Computed values

- gaseous InBr3(CO)⁺, doublet, cation of: tribromo(carbonyl)indium: ωB97X-D3(BJ) largest Br-In-C angle 103 degrees